Calculated properties

TlScSe2 (R-3m), temperature: 600, carriers: electrons, doping: 19 | r2SCAN meta-GGA | electron mobility μ$_e$ at 600 K along the second-highest-mobility axis (AMSET) 4 cm2/V·s | POP share of the total electron scattering rate at 600 K (pure crystal) 93 % | Fröhlich scattering rate for electrons in the pristine material at 600 K 371.1 per ps | AMSET-calculated mobility at 600 K for an electron concentration of 10¹⁹ cm⁻³ 3 cm2/V·s | electrical conductivity σ calculated with AMSET for 10¹⁹ cm⁻³ electron doping at 600 K 5.00 S/cm | CBM deformation potential E$_{def}$ 1.6 eV